- RhMoZr6 (I4/mmm, no. 139): r²SCAN+D3(BJ)-ATM ΔH_f -0.21 eV per atom
- CdGa4Bi4S (R3m): PET-OMAD-S (machine-learned potential) lowest ω_opt(Γ) (< 0 if imaginary) 19.03 cm-1
- MgY2Au (P4/mmm), (110) surface, 12.9 Å film: DFT (r2SCAN) mean density of states in a window of roughly ±0.2 eV centred on E_F 0.891 states/eV per atom
- arsenic (P-3m1, no. 164), nanosheet, 2-layer stack: OFR2 ionization energy 5.07 eV
- RuCrTa2 (Fm-3m, no. 225), manganese atom occupying a ruthenium lattice site, on 1 of 8 sublattice sites: hybrid DFT (HSE06) substitution energy E_sub 2.13 eV
- Ti6MoWFe4 (I4/mmm): mBEEF mean density of states in a window of roughly ±0.4 eV centred on E_F 0.619 states/eV per atom
- PtCo6Ir (P-6m2, no. 187), neutral nitrogen at an interstitial site, supercell size: 24 atoms: hybrid DFT (HSE06) mean density of states in a window of roughly ±0.4 eV centred on E_F 0.299 states/eV per atom, degree of spin polarisation around E_F -35.68 %, maximum atom-resolved spin moment 2.231 μB
- FeK2GeTe4 (I-42m, no. 121), silver atom occupying an iron lattice site, on 1 of 4 sublattice sites: DFT (PBEsol) net spin magnetisation per cell 13 μB, maximum atom-resolved spin moment 3.339 μB